formula & symmetry & system & method & work function [eV] \\
\hline
Ti$_2$MoIr & #225 & (211) face & DFT (r2SCAN) & 3.9 \\